crystal, symmetry, case, theory, adsorption energy of CH3 by r2SCAN [eV]
(110) orthorhombic Pd3Se2 surface, "Cmcm, #63", slab: large, r²SCAN, 1.08